Crystal & Space group & Method & Bulk modulus [GPa] \\
\hline
MoWSc$_{2}$C$_{3}$ & #8 & r²SCAN & 172 \\